First-principles data

monoclinic Cs<sub>2</sub>GeB<sub>4</sub>S<sub>9</sub> in C2, monoclinic / r2SCAN+rVV10 / mean Bader atomic volume of cesium: 40.1 Å³ / mean Bader atomic volume of germanium: 12.8 Å³ / mean Bader atomic volume of boron: 4.1 Å³ / mean Bader atomic volume of sulfur: 30.5 Å³
tetragonal Ta<sub>3</sub>FeRu<sub>2</sub> in P4/mmm, tetragonal / r2SCAN / mean Bader atomic volume of tantalum: 14.0 Å³ / mean Bader atomic volume of iron: 13.6 Å³ / mean Bader atomic volume of ruthenium: 18.2 Å³
orthorhombic ThRuH<sub>3</sub> in Cmcm, orthorhombic / r2SCAN / mean Bader atomic volume of thorium: 19.8 Å³ / mean Bader atomic volume of ruthenium: 19.2 Å³ / mean Bader atomic volume of hydrogen: 5.6 Å³
tetragonal KHgF<sub>4</sub> in I4/mcm, tetragonal / r2SCAN / mean Bader atomic volume of potassium: 18.5 Å³ / mean Bader atomic volume of mercury: 17.2 Å³ / mean Bader atomic volume of fluorine: 15.7 Å³
cubic Na<sub>6</sub>GeI<sub>8</sub> in Fm-3m, cubic / r2SCAN+rVV10 / mean Bader atomic volume of sodium: 10.0 Å³ / mean Bader atomic volume of germanium: 19.9 Å³ / mean Bader atomic volume of iodine: 53.4 Å³
triclinic C<sub>3</sub>H<sub>10</sub>Cu<sub>2</sub>N<sub>14</sub> in P-1, triclinic / r2SCAN+rVV10 / mean Bader atomic volume of copper: 11.0 Å³ / mean Bader atomic volume of carbon: 8.1 Å³ / mean Bader atomic volume of nitrogen: 13.4 Å³ / mean Bader atomic volume of hydrogen: 5.2 Å³
rhombohedral Cs<sub>3</sub>AuSe<sub>2</sub> in R-3c, rhombohedral / r2SCAN+rVV10 / mean Bader atomic volume of cesium: 41.8 Å³ / mean Bader atomic volume of gold: 37.2 Å³ / mean Bader atomic volume of selenium: 43.2 Å³
orthorhombic V<sub>14</sub>WMo in Cmmm, orthorhombic / r2SCAN / mean Bader atomic volume of vanadium: 12.8 Å³ / mean Bader atomic volume of tungsten: 20.6 Å³ / mean Bader atomic volume of molybdenum: 18.7 Å³
monoclinic LaPt<sub>3</sub>Ge<sub>2</sub> in C2/m, monoclinic / r2SCAN / mean Bader atomic volume of lanthanum: 20.2 Å³ / mean Bader atomic volume of platinum: 20.8 Å³ / mean Bader atomic volume of germanium: 14.5 Å³
tetragonal HfPdAu in P4/nmm, tetragonal / r2SCAN / mean Bader atomic volume of hafnium: 12.8 Å³ / mean Bader atomic volume of palladium: 19.0 Å³ / mean Bader atomic volume of gold: 20.9 Å³
monoclinic LiCo(SeO<sub>4</sub>)<sub>2</sub> in C2/m, monoclinic / r2SCAN+U / mean Bader atomic volume of lithium: 3.3 Å³ / mean Bader atomic volume of cobalt: 7.6 Å³ / mean Bader atomic volume of selenium: 8.2 Å³ / mean Bader atomic volume of oxygen: 14.4 Å³
hexagonal SmRh<sub>3</sub> in P6<sub>3</sub>/mmc, hexagonal / r2SCAN / mean Bader atomic volume of samarium: 17.2 Å³ / mean Bader atomic volume of rhodium: 17.5 Å³
cubic CuPd<sub>4</sub>Se<sub>8</sub> in F-43m, cubic / r2SCAN / mean Bader atomic volume of copper: 15.8 Å³ / mean Bader atomic volume of palladium: 15.5 Å³ / mean Bader atomic volume of selenium: 25.6 Å³
rhombohedral Tl<sub>2</sub>CaP<sub>2</sub>O<sub>6</sub> in R-3m, rhombohedral / r2SCAN / mean Bader atomic volume of thallium: 27.0 Å³ / mean Bader atomic volume of calcium: 11.7 Å³ / mean Bader atomic volume of phosphorus: 5.3 Å³ / mean Bader atomic volume of oxygen: 15.7 Å³
Sr2Rh3Bi4 in Fmmm / r2SCAN+rVV10 / mean Bader atomic volume of strontium: 19.9 Å³ / mean Bader atomic volume of rhodium: 21.6 Å³ / mean Bader atomic volume of bismuth: 30.7 Å³
rhombohedral CaThCl<sub>6</sub> in R-3, rhombohedral / r2SCAN+rVV10 / mean Bader atomic volume of calcium: 13.2 Å³ / mean Bader atomic volume of thorium: 20.1 Å³ / mean Bader atomic volume of chlorine: 33.3 Å³